Calculated properties

With r2SCAN+SOC, we obtain for the (100) facet of HfZr₄C₄ (space group #87) (film thickness 11.1 Å) a computed electronic band gap of 0.00 eV.
With SevenNet-0 (machine-learned potential), we obtain for Y₂BiSbO₈ (space group #65) an E_f of -2.17 eV per atom.
With DFT (PBEsol), we obtain for a Va_K⁰ center in KAt (space group #225) (32 atoms per supercell) (remark: doubtful) a total magnetization of the cell of 0.233 Bohr magnetons and a maximum local spin moment of 0.025 Bohr magnetons.
With BEEF-vdW, we obtain for a slab model of the (001) surface of Au₅Zn₂Ga₂ (roughly 10 angstroms thick, using the ordered phase's crystallographic axes, outermost gold atoms replaced by silver) a vacuum work function of 4.32 eV.